Computed values

amorphous In-Ga-Zn oxide (In:Ga:Zn = 1:2:1), In atom (bonded to 6 O; 3.98 Å from the defect) at an O vacancy (charge +2; the missing O was bonded to 2 In and 1 Ga; nearest metals Ga at 2.0 Å, In at 2.0 Å, In at 2.9 Å, In at 3.4 Å and Ga at 3.5 Å) by HSE06 on r2SCAN geometries (remark: such values missed their lab check, which had only other elements; a learned potential made the glass; includes a lasting rearrangement of the glass) => quadrupole coupling C_Q of ¹¹⁵In -185 MHz
HfO2 (Pca21), N on O's site, charge 0, spin 1/2, on the O site with 3 Hf at a mean 2.10 Å, about C1 symmetry, nucleus: O with 4 Hf at 2.12 to 2.26 Å, 2.8 Å from the atom with the most spin by HSE (remark: the electron may be partly the host's own) => principal ¹⁷O hyperfine value (smallest in size) -4.55 MHz, principal ¹⁷O hyperfine value (middle in size) -4.61 MHz, principal ¹⁷O hyperfine value (largest in size) -16.9 MHz, core-polarization part of the isotropic ¹⁷O hyperfine coupling 3.12 MHz
gas-phase dissociative ionization e⁻ + GeMeBr → GeBr⁺ + CH3 + 2 e⁻ by B2GP-PLYP-D3(BJ)//ωB97X-D3(BJ) (remark: not checked against measurements) => thermochemical threshold energy at 0 K 9.89 eV
gas-phase reaction Co(CO)2(NO)(NMe3) → Co(CO)(NO)(NMe3) + CO by ωB97M-V//PBE0-D3(BJ) (remark: this method missed its lab check; the functionals disagree widely; spin-contaminated) => bond dissociation enthalpy at 298 K 104.3 kJ/mol, Gibbs energy of reaction at 298 K and 1 bar 54 kJ/mol, Gibbs energy of reaction at 500 K and 1 bar 20 kJ/mol, Gibbs energy of reaction at 700 K and 1 bar -14 kJ/mol
amorphous gallium zinc oxide with an atomic Ga:Zn ratio of 1:5, O atom (bonded to 2 Ga and 1 Zn; 3.62 Å from the defect) at an O vacancy (charge +2; the missing O was bonded to 1 Ga and 3 Zn; nearest metals Zn at 2.1 Å, Zn at 2.2 Å, Zn at 2.3 Å, Ga at 2.4 Å and Zn at 3.5 Å) by r²SCAN (remark: such values missed their lab check; a learned potential made the glass; includes a lasting rearrangement of the glass) => quadrupole coupling C_Q of ¹⁷O 4.00 MHz, field-gradient asymmetry η 0.66
loss of NH2⁺ from gaseous CoCl(NH2)⁺ to leave neutral CoCl by ωB97M-V//ωB97X-D3(BJ) (remark: not checked against measurements; unsure, as CCSD(T) disagrees; a ground state's spin is unsure) => dissociation energy at 0 K 5.12 eV
F on O's site in amorphous In-Ga-Zn oxide (In:Ga:Zn = 1:3:2), at an O site originally bonded to Ga at 1.85 Å, In at 2.06 Å, In at 2.12 Å, Zn at 2.47 Å by HSE (remark: a learned potential made the glass; not checked against measurements; one site in one model; the ion has left its site, so it's more like an interstitial near a neutral vacancy) => transition level below conduction band (+1/-1) -0.41 eV
a free-standing (111) film of 6 cation layers cut from polar orthorhombic (Pca21) Hf0.5Zr0.5O2, polar axis c, Hf and Zr in alternate planes, with 1 × (OH⁻ added on the positive face and H⁺ added on the negative face) per 45 Å² cell by one-shot HSE06 on r2SCAN+rVV10 orbitals and geometries (remark: not checked against measurements; sensitive to the arrangement of H; the k-mesh can miss a band edge) => ionisation energy (polarization's positive face) 7.35 eV, ionisation energy (polarization's negative face) 6.71 eV, electron affinity (polarization's positive face) 2.05 eV, electron affinity (polarization's negative face) 1.41 eV, theoretical band gap (counting any surface states) 5.30 eV
the gas-phase oxidative addition RuCl2(CO)2 + HCl → RuHCl3(CO)2 by ωB97X-D3(BJ) => Cl-H distance (broken bond, in the product) 3.17 Å, Cl-H Mayer bond order (broken bond, in the product) 0.00, Ru-Cl distance (new bond in the product) 2.31 Å, Ru-Cl Mayer bond order (new bond in the product) 0.88, Ru-H distance (new bond in the product) 1.55 Å, Ru-H Mayer bond order (new bond in the product) 0.83
missing O atom near the interface of amorphous SiO2 with amorphous InGaZnO4, atomistic model 2, z = 1.2 Å into amorphous InGaZnO4, with z = 0 at interface 1 by HSE (remark: one site in one model; one charge is only metastable; the glass itself may hold the carrier; the defect moves or rebonds away from this site; a nearby site is lower; a lower structure may be missing; this method missed its lab check) => transition level above valence band of amorphous InGaZnO4 (+2/0) 2.88 eV
aqueous conversion of [HfF(H2O)7]³⁺ (dodecahedral, singlet) to [HfF(H2O)8]³⁺ (tricapped trigonal prismatic, singlet), H₂O(l) used to balance the equation by LC-ωPBE-D3(BJ)/SMD//B3LYP-D4 with no outer waters (remark: not checked against measurements) => standard Gibbs energy change at 25 °C 31.3 kJ/mol
Pt(MeCp)Me3 adsorbed on bare NiAl(110), coverage 1.08 per nm², intact by vdW-DF2 (remark: the same calculation in r2SCAN+rVV10 missed its lab check) => adsorption energy (negative if bound) -0.52 eV
Ni diffusion along the Σ7 (321)[-111] symmetric tilt grain boundary in bcc W by r²SCAN (remark: this method missed its lab check) => energy of the substitutional Ni above the most stable state of Ni there 0.00 eV, energy of the Ni interstitial or interstitialcy above the most stable state of Ni there 0.33 eV
amorphous indium gallium zinc oxide with an atomic ratio of In:Ga:Zn = 1:3:6, Zn atom (bonded to 5 O; to 4 O without the defect; 3.00 Å from the defect) at an O vacancy (charge 0; the missing O was bonded to 2 Ga and 1 Zn; nearest metals Ga at 1.3 Å, Ga at 1.3 Å, Zn at 3.0 Å, Zn at 3.0 Å and Zn at 3.5 Å) by LAK on r2SCAN geometries (remark: such values missed their lab check; a learned potential made the glass; includes a lasting rearrangement of the glass) => quadrupole coupling C_Q of ⁶⁷Zn 18.4 MHz
Cu_1 on clean TaC(100), adsorbed without reacting with the surface by GGA-PBEsol (remark: the same calculation in r2SCAN+rVV10 missed its lab check) => binding energy against the free atom (positive if bound) 2.61 eV
clean C54-TiSi2(001), surface Ti atom (bonded to H and 8 Si, and to C and Al of the adsorbate; 0.1 Å above the adsorbate-free surface's top heavy atom) beside intact adsorbed AlMe3, surface coverage 0.64 nm⁻² by PBEsol ΔSCF on r2SCAN+rVV10 geometries (remark: its lab check passed, but had no case like this; the thin slab distorts; the surface is metastable, as it has a lower form; its calibration, in a metal, may not carry over; a bond of the surface opens) => core-level Ti 2p3/2 binding energy (from the Fermi level, calibrated to one measured line) 454.00 eV
Si–N bond-breaking reaction between OH⁻ and a cluster mimicking silicon nitride (Si(NHSiH3)(NH2)2-NHSiH3) under aqueous conditions, extra explicit waters: 3, etchant: 1 M, mechanism: associative, path: alternative to the lowest found by LC-ωPBE-D3(BJ)/SMD//B3LYP-D4 (remark: this method missed its lab check; ωB97M-V's Si-N barriers are far below those from measured etch rates) => Gibbs energy barrier at 25 °C (largest rise from the reactants or any minimum reached first) 62.9 kJ/mol
Si(OEt)4 adsorbed on dried amorphous SiO2, with strained, exposed Si and 1.4 free OH per nm², coverage 0.69 per nm², intact by HSE06-D3//r2SCAN+rVV10 (remark: the same calculation in r2SCAN+rVV10 missed its lab check; one small patch, and a learned potential made the glass; the surface is metastable, as it has a lower form; at best metastable, as a reacted form is lower in r2SCAN+rVV10) => adsorption energy (negative if bound) -1.90 eV
polar orthorhombic (Pca21) HfO2 with Ba on 3.12% of the cation sites and Nb on 6.25% of the cation sites, stress-free, one quasi-random Hf29Nb2BaO64 cell, single domain, axis 1 the long one and 3 along the polarization as counted from fluorite by DFT-LDA (remark: not checked against measurements) => elastic constant C44 91 GPa, elastic constant C55 95 GPa, elastic constant C66 133 GPa
amorphous indium gallium zinc oxide with an atomic ratio of In:Ga:Zn = 10:1:1, O atom (bonded to 3 In; to 3 In and 1 Ga without the defect; 1.90 Å from the defect) at an O vacancy (charge +2; the missing O was bonded to 4 In; nearest metals In at 2.1 Å, In at 2.3 Å, In at 2.7 Å, In at 2.9 Å and In at 3.2 Å) by r²SCAN (remark: not checked against measurements; a learned potential made the glass; without the cell's charged background, about 0.2 eV higher per unit of positive charge; with the core hole its sign may differ) => initial-state O 1s binding-energy shift (relative to its element's mean in the defect-free film) -0.69 eV, initial-state O 1s binding-energy shift (relative to the same atom without the defect) -0.42 eV
amorphous indium gallium zinc oxide with an atomic ratio of In:Ga:Zn = 5:1:3, In atom (bonded to 6 O; 3.86 Å from the defect) at an O vacancy holding one H (charge -1; as H on metal; the missing O was bonded to 2 In, 1 Ga and 1 Zn; nearest metals In at 1.8 Å, In at 1.9 Å, In at 2.7 Å, In at 3.3 Å and Ga at 3.6 Å) by r²SCAN (remark: not checked against measurements; a learned potential made the glass; it may ionize in a larger cell; metals trap two of the electrons, and in HSE06 such forms are almost never as stable as charge +1; without the cell's charged background, about 0.2 eV higher per unit of positive charge; with the core hole its sign may differ) => initial-state In 1s binding-energy shift (relative to its element's mean in the defect-free film) 0.00 eV, initial-state In 1s binding-energy shift (relative to the same atom without the defect) -0.14 eV
bixbyite In2O3, Bi_In, In site in a shell of 6 O, mean radius 2.19 Å, charge states +2 and +1 with net moments of 0 μB and 1 μB respectively, the +2 state being metastable by HSE (remark: such values missed their lab check) => relaxation energy (charge +2, from the geometry of charge +1) 0.97 eV, Huang Rhys factor (charge +2, from the geometry of charge +1) 17, effective phonon energy (charge +2, along the +2/+1 configuration coordinate) 53 meV, effective phonon energy (charge +1, along the +2/+1 configuration coordinate) 49 meV
first transition state in the aqueous cleavage of the Si-O bond of Si(OH)2-O in the ring Si(OH)2O(SiH2O)3 (a cluster model of SiO2) by H3PO4, 3 further explicit waters, etchant at 1 mol/L, associative path; at this point: Si-O forms by ωB97M-V/SMD//B3LYP-D4 => Si-O Wiberg bond order (bond to the leaving group) 0.66, intrinsic atomic orbital charge on the central Si 1.90 e, intrinsic atomic orbital charge on the leaving O -0.99 e, Si-O Wiberg bond order (forming bond) 0.23
Cl-terminated Si(100)-(2×1) (one Cl per dimer atom), Zr atom (in C8H24N4Zr; bonded to 4 N, and to Cl of the surface) of reacted Zr(NMe2)4 (split into C6H18ClN3Zr (with Cl from the slab, with no bond to the surface) and C2H6N (on Si)), surface coverage 0.85 nm⁻² by HSE06 ΔSCF on r2SCAN+rVV10 geometries (remark: its lab check passed, but had no case like this; its calibration, in a metal, may not carry over; other products may be lower; less sure for a transition metal in a compound) => core-level Zr 3d5/2 binding energy (from the vacuum level of the adsorbate-free surface, calibrated to one measured line) 185.74 eV
5L-MoS2 in the AbA/BaB/AcA/BaB/AbA stacking configuration, stacking notation starts at the bottom, capitals mark anions by DFT-LDA (remark: not checked against measurements) => mean electrostatic potential at layer 2's atoms minus layer 1's (from the bottom) 13.6 mV, mean electrostatic potential at layer 3's atoms minus layer 2's (from the bottom) -78.3 mV, mean electrostatic potential at layer 4's atoms minus layer 3's (from the bottom) 78.3 mV, mean electrostatic potential at layer 5's atoms minus layer 4's (from the bottom) -13.6 mV
GaN (wurtzite), B content 2.08% of cation sites, relaxed lattice parameters and positions (zero stress), one Ga47BN48 SQS, no configurational averaging by HSE (remark: the same calculation in r2SCAN+rVV10 missed its lab check) => optical permittivity perpendicular to c 5.09, optical permittivity along c 5.23
4H-SiC, Ge_C, 4H, C(h) site, charge state +2, 2 unpaired electrons, free-carrier scattering neglected, directionally averaged by PBEsol (partly with r2SCAN force constants) + T-matrix and Boltzmann transport (remark: the same calculation in r2SCAN missed its lab check on dopants that give free carriers; the defect's scattering is probably a little low; leaves out scattering by the defect's spin or reorientation; rough, as it's largely extrapolated to long waves; rough, as its electronic state depends on the k-points; the force constants are rough; sensitive to a small gap between the defect's levels) => lattice thermal conductivity at 300 K (1e21 defects/cm³) 25.0 W/(m K)
Zr2SbP (P63/mmc), r2SCAN structure by GGA-PBEsol => product ρλ of resistivity and mean free path (constant mean free path, along a) 36.3 ×10⁻¹⁶ Ω m², product ρλ of resistivity and mean free path (constant mean free path, along c) 46.8 ×10⁻¹⁶ Ω m², product ρλ of resistivity and mean free path (constant mean free path, from the conductivity's mean over directions) 39.2 ×10⁻¹⁶ Ω m²
amorphous In-Ga oxide (In:Ga = 3:1), O atom (bonded to 4 In; 3.67 Å from the defect) at an O vacancy holding one H (charge +1; as H on metal; the missing O was bonded to 3 In and 1 Ga; nearest metals In at 2.0 Å, In at 2.2 Å, In at 2.3 Å, Ga at 2.9 Å and In at 3.7 Å) by r²SCAN (remark: not checked against measurements; a learned potential made the glass; without the cell's charged background, about 0.2 eV higher per unit of positive charge; with the core hole its sign may differ) => initial-state O 1s binding-energy shift (relative to its element's mean in the defect-free film) -0.04 eV, initial-state O 1s binding-energy shift (relative to the same atom without the defect) -0.23 eV
loss of OH from SiOCl(OH) to give SiOCl in the gas phase by ωB97M-V//ωB97X-D3(BJ) (remark: not checked against measurements) => bond dissociation energy at 0 K 5.25 eV
transition state of the gas-phase addition Mo((CH3)3CN)2(N(CH3)2)2 + H2O → Mo((CH3)3CNH)((CH3)3CN)(N(CH3)2)2(OH), S = 0 pathway by ωB97X-D3(BJ) => magnitude of the imaginary frequency 1276 cm-1, Mo-H distance (additional bond between the two reactants) 2.17 Å, Mo-H Mayer bond order (additional bond between the two reactants) 0.12, total Hirshfeld charge on the first reactant's atoms 0.15 e
the gas-phase reaction SnMe3(nBu) → SnMe3 + nBu by ωB97M(2)//PBE0-D3(BJ) => bond dissociation enthalpy at 298 K 284.6 kJ/mol